Simulation summary

1. Ba2LaRuO6 (R-3), Ca substituting for La, 1 in 4: GGA-PBE (remark: doubtful: the moment doesn't fit the electron count, so bands are partly filled on this k-mesh) net spin moment of the cell 8.783 μB, largest spin moment on one atom 1.863 μB
2. Hf1 Se4 Zr1 (I-4m2, #119), neutral Hf vacancy (VHf), 30-atom simulation cell, with respect to the elemental phases: GGA-PBEsol formation energy 6.01 eV
3. TiRuNiAl (P4mm): GGA-PBEsol volume 13.1 Å³/atom
4. Nb1 S1 (P-6m2, #187), substitutional Ta on the Nb site (TaNb), dopant: Ta, 25%: BLYP density of states within about 0.4 eV of the Fermi level 0.677 states/eV per atom
5. NbW2Mo2 (C2/m): MACE-MPA-0 (machine-learned potential) bulk modulus 313 GPa
6. As1 Au4 Bi2 P1 Sr4 (Imm2, #44), neutral Au vacancy (VAu) (next to 2 As and 1 P), 24-atom simulation cell, with respect to the elemental phases: GGA-PBE (remark: doubtful) formation energy 0.65 eV
7. Cd1 O1 (Fm-3m, #225): GGA-PBE bulk modulus 126 GPa [experimental value: bulk modulus = 140 GPa]
8. Cl3 Y1 (C2/m, #12), two-dimensional crystal, layer number N = 1: LDA electron effective mass 1.99 m_e